w-AsB, carriers: holes / a model fitted to full electron-phonon transport (PBEsol, on bands fitted to HSE06's, with spin-orbit coupling) / maximum p-type power factor (direction-averaged, from a model fitted to full matrix elements) 100 μW/(cm K²)